DFT results

* Al₂AsSb (space group P4̄m2, No. 115), Zr_Al, chemically ordered alloy, elemental reservoirs (Δμi = 0 for all species): rev-vdW-DF2 with HSE06 band edges (remark: not checked against measurements) E_form (EF at midgap) 0.92 eV, lowest-formation-energy charge state at midgap 1 e
* MgSe₈Zn₇ (space group F4̄3m, No. 216), Zr_Zn, ordered alloy, 4b site with 4 Se nearest neighbors at an average distance of 2.47 Å, chemical potentials set to those of the pure elements: r2SCAN with HSE06 band edges (remark: not checked against measurements) E_form (EF at midgap) -0.16 eV, lowest-formation-energy charge state at midgap 2 e
* AlAs₄In₃ (space group P4̄3m, No. 215), I_As, chemically ordered alloy, elemental reservoirs (Δμi = 0 for all species): r2SCAN+rVV10 with HSE06 band edges (remark: not converged with the cell's size; not checked against measurements) E_form (EF at midgap) 0.65 eV, lowest-formation-energy charge state at midgap 2 e
* yttrium aluminum garnet (YAG), Cr_Y, μi = μi(pure element) for every species: r2SCAN with HSE06 band edges (remark: not checked against measurements) E_form (EF at midgap) 5.66 eV, lowest-formation-energy charge state at midgap 0.00 e